[r²SCAN on HSE06 geometries] GaN, Sr-on-Ga substitution (SrGa), charge 0, spin 1/2, about Cs symmetry, nucleus: Ga with 4 N at 1.92 to 1.98 Å, 1.98 Å from the atom with the most spin (remark: the isotropic part lacks core polarization; in a test radical the isotropic part was over 25% off the all-electron value): ⁶⁹Ga isotropic hyperfine coupling = -71.4 MHz, dipolar hyperfine coupling T(⁶⁹Ga) (A∥ = A_iso + 2T) = -2.60 MHz
[DFT (r2SCAN)] amorphous ternary oxide containing gallium and zinc in a mole ratio of 1 to 2, Zn atom (bonded to 4 O; 2.29 Å from the defect) at interstitial H (charge -1; as H on metal; nearest metals Zn at 1.6 Å, Zn at 1.7 Å, Zn at 2.3 Å, Zn at 2.5 Å and Ga at 2.9 Å) (remark: not checked against measurements; a learned potential made the glass; usually not the lowest form at this charge; without the cell's charged background, about 0.2 eV higher per unit of positive charge; with the core hole its sign may differ): Zn 1s binding energy shift without final-state effects, relative to the Zn average in the defect-free film = -0.55 eV, initial-state ΔBE(Zn 1s) vs. the same atom without the defect = -0.06 eV
[HSE06 on r²SCAN geometries] amorphous In-Zn oxide (In:Zn = 1:3), O atom (bonded to 2 In and 2 Zn; to 1 In and 2 Zn without the defect; 3.99 Å from the defect) at an O vacancy holding two H (charge 0; as two H on metals; the missing O was bonded to 1 In and 3 Zn; nearest metals In at 2.0 Å, Zn at 2.1 Å, Zn at 2.1 Å, Zn at 2.3 Å and In at 3.3 Å) (remark: such values missed their lab check; a learned potential made the glass): ¹⁷O NMR quadrupolar coupling parameter C_Q = -1.62 MHz
[r²SCAN-D4//ωB97X-D3(BJ)] gas-phase reaction BBr2OCH3 + CH3OH → BBr(OCH3)2 + HBr (remark: the same calculation in ωB97M-V missed its lab check on activation energies): enthalpic barrier at 298 K from infinitely separated reactants along the singlet reaction path = -8.0 kJ mol⁻¹
[r²SCAN+rVV10] an SnS-type monolayer of SnSiSSe (Si and S above, Sn and Se below), relaxed from a polar start (remark: not checked against measurements; another form is lower than the polar one): in-plane lattice constant along armchair = 4.904 Å, in-plane lattice constant along zigzag = 3.639 Å, separation of the two outermost atomic planes = 2.77 Å, cation off-centering along the armchair direction = 0.745 Å, in-plane polarization P_2D = 530 pC/m, electrostatic potential difference (top vacuum minus bottom vacuum) = -1.001 V
[LAK on r²SCAN geometries] amorphous Ga2O3 (a-Ga2O3), hydroxyl's O at interstitial H (charge +1) (remark: such values missed their lab check; a learned potential made the glass; some sites include a lasting rearrangement of the glass): mean magnitude of the ¹⁷O quadrupolar coupling constant C_Q over 31 sites = 6.24 MHz, lowest absolute value of C_Q(¹⁷O) across 31 sites = 3.43 MHz, largest absolute ¹⁷O NQCC (C_Q) of 31 oxygen sites = 8.03 MHz, standard deviation (1σ) of the magnitude of the ¹⁷O quadrupolar coupling constant C_Q over 31 sites = 0.97 MHz, size of the quadrupole coupling C_Q of ¹⁷O, mean over the 26 sites where it's bonded to 2 Ga = 6.48 MHz, size of the quadrupole coupling C_Q of ¹⁷O, mean over the 5 sites where it's bonded to 3 Ga = 5.00 MHz
[harmonic transition-state theory on RPBE//rev-vdW-DF2] the reaction NH3* → NH2* + H* on Mo(321) precovered with 2.7 CH2CHCH2 per nm², 1.11 nm² cell (remark: any barrier to entering the layer is left out): log10 of the reactive sticking probability at 300 °C, assuming no blocking by the layer = -7.0
[ωB97X-D3(BJ)] transition state of the gas-phase ligand exchange Cu(P(CH3)3)Cp + Al(CH3)3 → Cu(P(CH3)3)(CH3) + Al(CH3)2Cp, singlet path, step 1 of 2: Cu–C separation for the bond that undergoes scission in the reaction = 2.13 Å, Cu-C Mayer bond order (bond broken by the reaction) = 1.09, Al–C separation for the bond that undergoes scission in the reaction = 1.99 Å, Al-C Mayer bond order (bond broken by the reaction) = 0.99, distance between the Cu and C atoms that become bonded in the reaction = 3.10 Å, Mayer bond order of the Cu–C bond formed in the reaction = 0.00
[DD-PBE0 on HSE06 geometries] baddeleyite (ZrO2), complex of a F-on-O substitution and a Ti-on-Zr substitution (FO–TiZr), charge -1, spin 1, on the O site with 3 Zr at a mean 2.09 Å, about C1 symmetry, nucleus: Zr with 7 O at 2.09 to 2.27 Å, 3.28 Å from the atom with the most spin (remark: not checked against measurements): ⁹¹Zr nuclear quadrupole coupling constant (NQCC) = 14.2 MHz
[DFT (r2SCAN)] TiB2 (P6/mmm, #191), migration of the Rh interstitial (remark: not checked against measurements; may not be converged with the cell's size): highest saddle-point energy along the Rh diffusion path relative to bulk Rh = 10.39 eV
[r²SCAN+rVV10] β-Si3N4(0001) with 6.0 OH and 6.0 NH per nm², etch step (*N)2Si(OH)2 + H2O(g) → (*N)Si(OH)3 + *NH (H2O breaking the Si-N back bond; once the site has reacted with 1 H2O; the site also has a dative bond to *NH2), 1.50 nm² cell (remark: this method missed its lab check on barriers; a higher saddle may lie on the way; includes the relief of any strain from the step before; the surface is metastable, as it has a lower form): activation energy E_a with respect to the adsorbed reactant state = 1.19 eV, barrier height relative to the separated reactants = 0.43 eV
[DFT (r2SCAN)] N vacancy plus H close to the interface between Al2O3 and the (0001) face of GaN, 1.5 Å into the GaN from interface 1, the Ga face, (0001), of GaN against Al2O3 (remark: one site in one model; the passivant doesn't stay bonded at the defect; includes a wider rearrangement of the stack; its depth differs with its charge; the same calculation in HSE06 missed its lab check): defect transition level (+4/+2) above E_V of GaN = 0.86 eV, defect transition level (+2/0) above E_V of GaN = 1.94 eV
[rev-vdW-DF2] (CH3)2NNH2/Rh(111) with 1.9 acac nm⁻² preadsorbed, 1.57 nm² cell, acac: acetylacetonate: shortest N-Rh distance (adsorbate N, surface Rh) = 2.12 Å, d_C–N of the adsorbed species = 1.48 Å, nitrogen–nitrogen bond length in the adsorbate = 1.48 Å
[HSE06 on r²SCAN geometries] amorphous In-Ga oxide (In:Ga = 1:2), O atom (bonded to 4 In; 3.46 Å from the defect) at an O vacancy holding one H (charge -1; as H on metal; the missing O was bonded to 2 In and 2 Ga; nearest metals In at 1.8 Å, Ga at 2.0 Å, In at 2.1 Å, Ga at 2.5 Å and Ga at 3.7 Å) (remark: such values missed their lab check; a learned potential made the glass; metals trap two of the electrons, and in HSE06 such forms are almost never as stable as charge +1): ¹⁷O NMR quadrupolar coupling parameter C_Q = -3.45 MHz
[r²SCAN+rVV10] unsupported 8-cation-layer Hf0.5Zr0.5O2 (011) slab cleaved from the centrosymmetric orthorhombic Pbcn phase, indexed on a 4.9 × 5.7 × 5.2 Å cell, Hf and Zr in alternate planes, with 2 H2O taken up on each face per 38 Å² cell (remark: not checked against measurements; it may have no barrier to the lower form; sensitive to the arrangement of H; only metastable): interlayer spacing between cation layers 7 and 8 (numbered from the surface with the higher vacuum level) = 1.801 Å
[r²SCAN on r²SCAN+rVV10 geometries] non-crystalline As2Se3, one triplet O2 molecule, at one cell's bottleneck, centred 1.95 Å from the nearest atom of the undisturbed glass, closest contact O to As 2.74 Å (remark: not checked against measurements; a learned potential made the glass; the search can miss sites where the gas takes an electron or reacts; the top is approximate, as no saddle converged): permeation activation energy E_P (maximum along the most favorable pathway through the glass, measured from the free gas) = 0.92 eV, activation energy for diffusion, from the most stable site to the top of the easiest path through the glass = 0.87 eV
[DFT (PBEsol)] polar orthorhombic (Pca21) HfO2 with Mg on 6.25% of the cation sites and compensating vacancies on 3.12% of the O sites, (111) film at -2% biaxial strain, one quasi-random Hf30Mg2O62 cell, uniform polarization reversal with the polar and spacer layers swapping roles (remark: not checked against measurements): ferroelectric switching energy barrier = 55.3 meV per formula unit, ΔE between final and initial polarization states, E_final − E_initial, with dopants kept on their original sites = 48.7 meV per formula unit, spontaneous polarization P_s (half the switched charge along c) = 47.8 μC cm⁻²
[DD-r²SCAN] sapphire (Al2O3), N-on-O substitution (NO), net spin 0 μB at charge +1 and 1 μB at charge 0 (remark: the spin is unsure; a lower electronic state was found; one vibration describes it poorly; such values missed their lab check): Huang–Rhys factor in charge state +1, starting from the geometry of charge state 0 = 28, effective vibrational quantum ħΩ at charge +1 along the generalized coordinate Q between charge states +1 and 0 = 71 meV, Huang–Rhys factor in charge state 0, starting from the geometry of charge state +1 = 97, effective vibrational quantum ħΩ at charge 0 along the generalized coordinate Q between charge states +1 and 0 = 54 meV, free-to-bound emission linewidth at 0 K (electron capture in charge state +1) = 1.37 eV
[hybrid DFT (HSE06)] ferroelectric orthorhombic HfO2, W-on-Hf substitution (WHf), net spin 2 μB at charge -2 and 1 μB at charge -3 (remark: one charge is never the lowest (negative U); such energies were too low in their lab check): vertical photoionisation energy for electron release from charge state -3 = 2.23 eV, vertical optical emission energy, defect to valence band, charge -3 before capture = 3.86 eV
[ωB97X-D3(BJ)] vapor-phase conversion of RuF5 and AlI3 into RuF4I and AlFI2 by exchange of ligands: length of the newly formed Ru–I bond in the first product = 2.48 Å, BO_Mayer(Ru–I) of the new bond in product 1 = 1.30, Hirshfeld atomic charge of ruthenium in product 1 = 0.82 e, r_Al–F (new bond in product 2) = 1.64 Å, BO_Mayer(Al–F) of the new bond in product 2 = 1.14, net charge on Al in the second product from Hirshfeld population analysis = 0.50 e
[r²SCAN+rVV10 with HSE06 band edges] orthorhombic Sb2Se3, F interstitial (F_i) (remark: a lower state may be missing): transition level (+1/-1) above E_v = 0.29 eV, transition level (+1/-1) below E_c = 1.12 eV
[DFT (r2SCAN)] a-In–Ga–Zn–O with cation ratio In:Ga:Zn = 4:1:1, In atom (bonded to 5 O; 3.40 Å from the defect) at interstitial H (charge +1; as a hydroxyl; nearest metals Zn at 2.5 Å, In at 2.6 Å, In at 2.6 Å, In at 3.3 Å and Zn at 3.4 Å) (remark: not checked against measurements; a learned potential made the glass; without the cell's charged background, about 0.2 eV higher per unit of positive charge; with the core hole its sign may differ): In 1s binding energy shift without final-state effects, relative to the In average in the defect-free film = 0.43 eV, initial-state ΔBE(In 1s) vs. the same atom without the defect = -0.02 eV
[hybrid DFT (HSE06)] AlN, Ru-on-Al substitution (RuAl), charge -2, spin 3/2, about C3v symmetry, nucleus: Al with 4 N at 1.81 to 1.92 Å, 3.1 Å from the atom with the most spin, mean of 6 alike (remark: the isotropic part lacks core polarization): ²⁷Al isotropic hyperfine coupling constant = -0.85 MHz, ²⁷Al anisotropic hyperfine constant b (A∥ = a + 2b) = 0.58 MHz
[DFT (r2SCAN)] Ru (P63/mmc), cleavage through a sheet of Ta on Ru sites in the (0001) plane, 3.95 Ta per nm² or 1 per 4 primitive cells of the plane, neutral cell, cut between atomic planes 2.13 Å apart (remark: not checked against measurements): change in unrelaxed cleavage energy per Ta atom with respect to the pristine crystal = -0.03 eV, maximum traction under rigid separation = 39.1 GPa, peak traction change Δσ_max/σ_max,0 relative to the pure crystal = -1.4 %
[LC-ωPBE-D3(BJ)/SMD//B3LYP-D4] the aqueous cleavage of the Si-N bond of Si(OH)2F-NHSiH3 (a cluster model of silicon nitride) by F⁻ with NH4⁺, 3 further explicit waters, etchant at 1 mol/L, its parts already together, associative path (remark: this method missed its lab check): free energy of the product complex with respect to the isolated reactants at 25 °C = -20.8 kJ mol⁻¹
[transition-state theory on r²SCAN+rVV10 with PBEsol's prefactor] individual V adatom on the (110) face of vanadium (remark: this method missed its lab check on barriers; functionals disagree on its spin; the slab's magnetism may be an artefact; only a scale, as the barrier is under 3 kT): rate constant k_hop(250 °C) per path, easiest direction = 1.7e+11 s⁻¹, rate constant k_hop(400 °C) per path, easiest direction = 3.1e+11 s⁻¹
[rev-vdW-DF2//r²SCAN+rVV10] α-cristobalite SiO2(101) with 4.9 single silanols per nm², reaction Y-O-H* + ZrCl4 → Y-O-ZrCl3* + HCl (next cycle's ligand exchange; following O-H* + YCp3 → O-Y(C5H5)2* + CpH and then O-Y(C5H5)2* + H2O → O-Y(C5H5)(OH)* + CpH and then O-Y(C5H5)(OH)* + H2O → O-Y(OH)2* + CpH; the grafted Y is bonded to three O and one OH of the surface), 1.63 nm² cell (remark: not checked against measurements; a surface group had already gained or lost an atom, unlike in the equation; the starting fragment isn't quite the equation's): energy of the separated products relative to the separated reactants = -0.60 eV, E(separated products) − E(separated reactants) at the best site found = -0.76 eV, pre-desorption reaction energy E_rxn (vs. separated reactants) = -1.22 eV, E_des of the gas-phase product = 0.63 eV
[DFT (LDA)] zinc blende AlN co-doped with 25% Zn and 25% Sn on the cation sites, stress-free, one quasi-random Al24Zn12Sn12N48 cell (remark: not checked against measurements): energy difference from the wurtzite phase, E − E_wurtzite = 0.2 meV per formula unit
[r²SCAN+rVV10] OH/Si(111) at 1 ML coverage (one OH on every topmost Si), etch step (*Si)3Si(OH) + HF(g) → (*Si)2SiF(OH) + *SiH (HF breaking the Si-Si back bond), 1.15 nm² cell (remark: its k-points omit Γ, so the gap may be too wide): computed electronic gap of the starting thin slab model, counting surface states = 1.30 eV, computed thin-slab energy gap with the products still on the surface, taking surface states into account = 1.39 eV
[hybrid DFT (HSE06)] rutile (TiO2), Co-on-Ti substitution (CoTi), net spin 1 μB at charge 0 and 2 μB at charge -1, in a metastable form at charge -1 (remark: the same atoms are lower as another defect; depends on the cell's size): configuration-coordinate difference ΔQ between the q = 0 and q = -1 equilibrium geometries = 3.57 amu^½ Å, largest single-atom relaxation between charge states 0 and -1 = 0.18 Å
[r²SCAN ΔSCF on r²SCAN+rVV10 geometries] TiN(111) with a complete O monolayer at the would-be N positions and 1/3 ML of H bound to O, surface O atom (bonded to 3 Ti; level with the adsorbate-free surface's top heavy atom) beside intact adsorbed TaCl5, coverage 1.08 per nm² (remark: its lab check passed, but had no case like this; an idealized termination; a bond of the surface opens): O 1s core-level binding energy relative to E_F (calibrated against one experimental peak) = 530.55 eV
[DFT (r2SCAN)] Rh2Si (Pnma, #62), cleavage along the (100) plane, Co2Si-type structure, axes b < a < c, cut between atomic planes 0.72 Å apart, with Rh outermost on both sides: rigid-body separation energy E_sep at a crack opening of 1.4 Å = 3.348 J/m2, rigid-body separation energy E_sep at a crack opening of 1.9 Å = 4.102 J/m2, rigid-body separation energy E_sep at a crack opening of 2.6 Å = 4.653 J/m2, rigid-body separation energy E_sep at a crack opening of 3.6 Å = 4.922 J/m2, unrelaxed cleavage energy at full separation = 5.010 J/m2